InGaZnO$_{4}$ with an amorphous structure, 16 O atoms (those within 4 Å of the defect) at an O vacancy holding two H (charge 0; as two H on metals; the missing O was bonded to 1 In and 2 Ga; nearest metals Ga at 2.0 Å, Ga at 2.0 Å, In at 2.4 Å, Zn at 2.9 Å and Zn at 3.0 Å) | r2SCAN (remark: not checked against measurements; a learned potential made the glass) | mean O 1s ΔBE (initial state, same atoms, defective minus defect-free) 0.06 eV